Relaxed structures from a DFT study of B on Ga's site next to Li on Ga's site in GaN (P63mc)

They can include metastable forms, forms that only their symmetry keeps from distorting, and reference structures, such as a clean host or a free molecule. Many lattices were held, and may come from another functional. Learned potentials proposed many of the starting structures, and made any amorphous part.

A supercell with the defect (1 B, 34 Ga, 1 Li and 36 N atoms, charge -2), relaxed in r2SCAN:
72
Lattice="-7.9599 2.7574 5.1846 7.9599 -2.7574 5.1846 4.7759 8.2721 5.1846" pbc="T T T"
N -0.02 1.829 1.957
Ga 1.622 0.907 2.49
Ga -1.611 0.924 2.608
N 6.346 -1.839 4.545
N 1.575 0.913 4.5
N -3.119 3.655 4.513
N -1.647 0.913 4.565
N 4.781 0.913 4.564
N 0.03 3.674 4.555
N 3.216 3.715 4.561
Ga 4.758 -0.926 5.183
Ga -0.013 1.822 5.182
Ga 3.169 1.844 5.175
Ga 6.392 1.801 5.184
Ga -3.284 1.904 5.177
Ga -1.616 4.569 5.179
Ga 1.611 4.601 5.192
Ga 4.823 4.621 5.191
Ga 3.26 7.361 5.183
N 6.35 7.349 6.868
N 4.742 -0.936 7.146
N -3.19 1.84 7.134
N 3.154 1.825 7.149
N 6.376 1.834 7.132
N -1.579 4.584 7.147
N 1.589 4.603 7.141
N 4.788 4.582 7.136
N 7.96 4.598 7.14
N 0.001 7.377 7.148
N 3.183 7.353 7.136
N 0.018 1.813 7.152
N -4.771 4.603 7.205
Ga 4.807 6.445 7.711
Ga 7.919 6.464 7.695
Ga -1.6 0.924 7.774
Ga 4.767 0.924 7.81
Ga 7.966 0.908 7.782
Ga -3.215 3.698 7.765
Ga 0.011 3.657 7.781
Ga 3.184 3.669 7.824
Ga 6.372 3.667 7.788
Ga 9.56 3.68 7.776
Ga -4.77 6.406 7.76
Ga -1.591 6.426 7.766
Ga 1.591 6.439 7.787
Ga -0.05 9.219 7.831
Ga 1.601 0.855 7.885
N 0.029 3.611 9.738
N 3.175 3.748 9.718
N 6.388 3.678 9.744
N 9.594 3.693 9.737
N -1.578 6.407 9.723
N 4.79 6.448 9.681
N 7.941 6.445 9.672
N 1.547 6.484 9.743
N 1.499 0.565 9.802
N -2.985 9.27 9.816
N -0.246 9.318 9.81
Ga 6.36 7.364 10.345
B -1.633 10.138 10.338
Ga 0.063 1.73 10.369
Li 3.167 1.785 10.367
Ga 1.612 4.586 10.364
Ga 4.748 4.583 10.355
Ga 7.973 4.615 10.363
Ga 3.186 7.344 10.363
Ga -0.052 7.42 10.371
N 1.589 4.604 12.33
N 4.784 4.617 12.336
N 3.209 7.34 12.337
N 6.365 7.345 12.277
Ga 4.822 6.449 13.014

A supercell with the defect (1 B, 34 Ga, 1 Li and 36 N atoms, charge -2), relaxed in HSE06:
72
Lattice="-7.9599 2.7574 5.1846 7.9599 -2.7574 5.1846 4.7759 8.2721 5.1846" pbc="T T T"
N -0.02 1.828 1.957
Ga 1.622 0.908 2.487
Ga -1.612 0.924 2.608
N 6.344 -1.84 4.545
N 1.576 0.912 4.502
N -3.111 3.651 4.512
N -1.646 0.912 4.564
N 4.782 0.912 4.567
N 0.032 3.674 4.555
N 3.216 3.716 4.564
Ga 4.758 -0.925 5.183
Ga -0.012 1.823 5.18
Ga 3.17 1.843 5.174
Ga 6.391 1.801 5.185
Ga -3.283 1.905 5.177
Ga -1.614 4.57 5.177
Ga 1.611 4.601 5.192
Ga 4.823 4.621 5.192
Ga 3.26 7.363 5.183
N 6.349 7.348 6.867
N 4.741 -0.937 7.147
N -3.19 1.84 7.135
N 6.377 1.835 7.134
N -1.579 4.585 7.148
N 1.588 4.604 7.141
N 4.788 4.583 7.137
N 7.961 4.597 7.14
N 0 7.376 7.149
N 3.182 7.353 7.136
N 0.016 1.813 7.152
N 3.154 1.824 7.151
N -4.771 4.603 7.217
Ga 4.806 6.444 7.709
Ga 7.92 6.463 7.693
Ga -1.6 0.924 7.773
Ga 4.767 0.924 7.811
Ga 7.966 0.908 7.781
Ga -3.215 3.697 7.765
Ga 0.011 3.657 7.781
Ga 3.184 3.669 7.823
Ga 6.372 3.667 7.787
Ga 9.561 3.679 7.774
Ga -4.77 6.406 7.76
Ga -1.591 6.426 7.766
Ga 1.59 6.439 7.786
Ga -0.052 9.219 7.829
Ga 1.6 0.853 7.884
N 0.029 3.612 9.738
N 6.388 3.679 9.743
N 9.595 3.693 9.737
N 3.176 3.758 9.715
N -1.578 6.407 9.724
N 7.94 6.445 9.673
N 1.547 6.486 9.743
N 4.79 6.451 9.681
N 1.493 0.563 9.799
N -2.984 9.27 9.817
N -0.247 9.317 9.811
Ga 6.36 7.364 10.344
B -1.634 10.132 10.338
Ga 0.061 1.727 10.368
Li 3.17 1.785 10.371
Ga 1.612 4.585 10.363
Ga 4.749 4.585 10.353
Ga 7.973 4.615 10.361
Ga 3.186 7.345 10.361
Ga -0.053 7.419 10.37
N 1.589 4.603 12.33
N 4.785 4.618 12.338
N 3.208 7.341 12.337
N 6.365 7.344 12.276
Ga 4.823 6.449 13.012

A supercell with the defect (1 B, 34 Ga, 1 Li and 36 N atoms, charge -2), relaxed in PBEsol:
72
Lattice="-7.9599 2.7574 5.1846 7.9599 -2.7574 5.1846 4.7759 8.2721 5.1846" pbc="T T T"
N -0.02 1.828 1.956
Ga 1.622 0.908 2.489
Ga -1.611 0.924 2.608
N 6.344 -1.839 4.544
N 1.575 0.913 4.499
N -3.117 3.654 4.513
N -1.648 0.912 4.565
N 4.781 0.913 4.565
N 0.031 3.674 4.555
N 3.217 3.715 4.562
Ga 4.757 -0.926 5.184
Ga -0.014 1.822 5.181
Ga 3.169 1.843 5.176
Ga 6.392 1.8 5.185
Ga -3.285 1.904 5.176
Ga -1.614 4.568 5.178
Ga 1.611 4.601 5.192
Ga 4.823 4.62 5.191
Ga 3.261 7.362 5.183
N 6.349 7.348 6.86
N 4.741 -0.937 7.147
N -3.19 1.841 7.133
N 6.377 1.834 7.133
N -1.58 4.584 7.146
N 1.589 4.604 7.141
N 4.788 4.582 7.136
N 7.961 4.598 7.139
N 0.001 7.377 7.148
N 3.183 7.353 7.136
N 0.017 1.813 7.152
N 3.153 1.825 7.151
N -4.771 4.603 7.204
Ga 4.808 6.445 7.711
Ga 7.919 6.464 7.695
Ga -1.6 0.924 7.774
Ga 4.768 0.924 7.811
Ga 7.966 0.908 7.782
Ga -3.216 3.698 7.765
Ga 0.011 3.657 7.781
Ga 3.184 3.671 7.824
Ga 6.373 3.667 7.788
Ga 9.561 3.679 7.775
Ga -4.77 6.405 7.761
Ga -1.591 6.426 7.766
Ga 1.591 6.44 7.787
Ga -0.051 9.219 7.832
Ga 1.599 0.854 7.887
N 0.029 3.611 9.738
N 6.388 3.678 9.744
N 9.596 3.693 9.737
N 3.175 3.752 9.718
N -1.577 6.406 9.723
N 4.791 6.449 9.68
N 7.94 6.445 9.671
N 1.547 6.486 9.743
N 1.497 0.563 9.802
N -2.979 9.272 9.819
N -0.253 9.321 9.813
Ga 6.36 7.365 10.346
B -1.634 10.129 10.341
Ga 0.063 1.728 10.368
Li 3.165 1.785 10.367
Ga 1.611 4.586 10.364
Ga 4.749 4.584 10.355
Ga 7.974 4.615 10.363
Ga 3.187 7.344 10.362
Ga -0.053 7.421 10.37
N 1.59 4.603 12.329
N 4.784 4.618 12.336
N 3.21 7.34 12.337
N 6.365 7.345 12.276
Ga 4.823 6.449 13.015

A supercell with the defect (1 B, 34 Ga, 1 Li and 36 N atoms, charge -2), relaxed in RPBE:
72
Lattice="-7.9599 2.7574 5.1846 7.9599 -2.7574 5.1846 4.7759 8.2721 5.1846" pbc="T T T"
N -0.02 1.829 1.956
Ga 1.625 0.907 2.481
Ga -1.612 0.925 2.609
N 6.348 -1.836 4.545
N 1.575 0.913 4.491
N -3.142 3.67 4.521
N -1.654 0.916 4.567
N 4.779 0.914 4.562
N 0.027 3.675 4.557
N 3.217 3.716 4.557
Ga 4.758 -0.925 5.184
Ga -0.014 1.821 5.181
Ga 3.167 1.844 5.174
Ga 6.392 1.798 5.184
Ga -3.291 1.91 5.175
Ga -1.622 4.568 5.178
Ga 1.61 4.601 5.192
Ga 4.823 4.622 5.19
Ga 3.265 7.362 5.182
N 6.35 7.347 6.853
N 4.74 -0.935 7.148
N -3.189 1.841 7.133
N 3.151 1.825 7.147
N 6.375 1.833 7.133
N -1.579 4.584 7.147
N 1.591 4.603 7.142
N 4.785 4.581 7.138
N 7.962 4.597 7.141
N 0.003 7.379 7.149
N 3.184 7.354 7.137
N 0.022 1.811 7.152
N -4.771 4.604 7.177
Ga 4.81 6.445 7.71
Ga 7.918 6.465 7.694
Ga -1.599 0.925 7.773
Ga 4.764 0.926 7.814
Ga 7.965 0.908 7.782
Ga -3.219 3.7 7.761
Ga 0.011 3.656 7.781
Ga 3.184 3.666 7.829
Ga 6.373 3.666 7.789
Ga 9.562 3.679 7.776
Ga -4.771 6.402 7.755
Ga -1.59 6.426 7.765
Ga 1.593 6.439 7.788
Ga -0.051 9.22 7.836
Ga 1.604 0.856 7.894
N 0.03 3.609 9.738
N 3.173 3.719 9.729
N 6.389 3.679 9.746
N 9.598 3.694 9.739
N -1.577 6.405 9.723
N 4.789 6.446 9.679
N 7.94 6.446 9.67
N 1.548 6.483 9.745
N 1.521 0.569 9.815
N -2.97 9.278 9.822
N -0.257 9.323 9.817
Ga 6.359 7.365 10.344
B -1.628 10.131 10.345
Ga 0.071 1.728 10.367
Li 3.154 1.782 10.365
Ga 1.613 4.582 10.363
Ga 4.744 4.578 10.355
Ga 7.975 4.617 10.364
Ga 3.187 7.344 10.364
Ga -0.052 7.422 10.37
N 1.588 4.603 12.33
N 4.784 4.62 12.337
N 3.211 7.34 12.338
N 6.366 7.348 12.275
Ga 4.825 6.45 13.018
